Computed values

H$_8$N$_2$S$_2$Sn$_4$ (space group C2/c, No. 15) (+2% equibiaxial strain in (001)) was studied in r2SCAN+rVV10, where its cell volume per atom equals 16.8 Å³/atom.